Within DFT (r2SCAN), the rhombohedral BiMgO<sub>3</sub> (2-1-13) surface in R3, No. 146 (remark: may be polar) is found to have a surface energy of 0.66 J m-2. the tetragonal HgZn<sub>3</sub>Te<sub>4</sub> (103) surface in I-42m, No. 121 was studied in r2SCAN+rVV10, where its surface energy equals 0.51 J m-2. Within r2SCAN+rVV10, the tetragonal MgBeTe<sub>2</sub> (001) surface in I-42d, No. 122 is found to have a surface energy of 0.67 J m-2. Within r2SCAN+rVV10, the cubic Mg<sub>3</sub>HgSe<sub>4</sub> (310) surface in P-43m, No. 215 (remark: perhaps lowered by a distortion) is found to have a surface energy of 0.64 J m-2.